Computed values

TlVOF4 [P4]; r2SCAN; formation energy -2.70 eV per atom
HfTiSi2 [Amm2]; r2SCAN; formation energy -0.80 eV per atom
Cu3AlS4 [P-43m]; r2SCAN+rVV10; formation energy -0.63 eV per atom
Zr6MoTe2 [P-62m]; PBEsol; formation energy -0.49 eV per atom
NaSb2O2Cl3 [C2/m]; r2SCAN+rVV10; formation energy -1.49 eV per atom
LiMg3Au4Ge4 [P-43m]; r2SCAN; formation energy -0.34 eV per atom
Al2VO4(PO4) [Amm2]; r2SCAN; formation energy -2.80 eV per atom
LiRuAl2 [P4/mmm]; r2SCAN; formation energy -0.53 eV per atom
Hg3(BO3)F [R3m]; r2SCAN+rVV10; formation energy -1.25 eV per atom
Ra2CuAsF2 [R3m]; PBEsol; formation energy -2.16 eV per atom
strontium hafnate [P4/mbm]; r2SCAN; formation energy -3.64 eV per atom [experiment: SrHfO3 (monoclinic): formation enthalpy -1827 kJ/mol]
AgCa2LaS4 [Cmmm]; r2SCAN; formation energy -1.98 eV per atom